DFT results

| Formula | Symmetry | Case | Method | ΔH$_f$ [eV per atom] | measured |
|---|---|---|---|---|---|
| SrMn$_2$Bi$_2$ | P-3m1, #164 | - | r2SCAN | -0.47 | - |
| Y$_2$PtAs | Cmcm, #63 | - | r2SCAN | -1.49 | - |
| LiBaAs | P6$_3$/mmc, #194 | - | PBE | -1.00 | - |
| Mn$_4$Au | I4/mmm, #139 | - | r2SCAN | -0.18 | - |
| Cs$_2$NaAgCl$_6$ | Fm-3m, #225 | - | HSE06 | -1.32 | - |
| Na$_4$AgTeO$_6$ | C2/m, #12 | - | r2SCAN | -1.46 | - |
| Be3N2 | P-4m2 | - | r2SCAN+rVV10 | -1.10 | Be3N2 (α, cubic, Ia-3): formation enthalpy = -1.219 eV/atom (298 K) |
| NiFeOF$_3$ | Pmn2$_1$, #31 | - | r2SCAN+rVV10 | -2.21 | - |
| chromium diboride | P-6m2, #187 | - | PBE | -0.37 | CrB2 (P6/mmm): formation enthalpy = -30 kcal/mol (298 K) |
| BeGa2O4 | Fd-3m | - | PBE | -1.97 | - |
| rubidium hexafluorotungstate(V) | P4$_2$/mcm, #132 | - | PBE | -2.74 | RbWF6 (phase not stated): formation enthalpy = -2236 kJ/mol (single crystal) |
| CrMoF$_6$ | P321, #150 | - | r2SCAN+U | -2.87 | - |
| KNbV$_2$O$_8$ | Pmn2$_1$, #31 | spin-restricted | r2SCAN+rVV10 | -2.65 | - |
| NaCo4O5 | Pm, No. 6 | - | r2SCAN+U | -1.32 | - |
| SbOCl3 | P-1 | - | r2SCAN+D4 | -1.02 | - |
| CdRe2O8 | P-3m1 | - | r2SCANh | -1.67 | - |
| Tl2Hg3S4 | C2/c | - | HSE06+D3 | -0.29 | - |
| Y$_8$As$_3$I$_8$ | P2/m, #10 | - | r2SCAN+rVV10 | -1.56 | - |
| MnHAsO$_3$ | P-1, #2 | - | r2SCAN+U | -1.47 | - |
| Li$_4$Tl$_2$BiSb | R-3m, #166 | - | PBE | -0.40 | - |
| Li$_3$CaMnN$_3$ | R-3, #148 | - | r2SCAN+rVV10 | -0.84 | - |
| K$_2$Cd(SeO$_3$)$_2$ | R-3m, #166 | - | HSE06 | -1.29 | - |
| kiddcreekite (Cu$_6$SnWS$_8$) | - | - | r2SCAN | -0.49 | - |
| TiV$_2$B$_2$C | Cmmm, #65 | - | r2SCAN | -0.90 | - |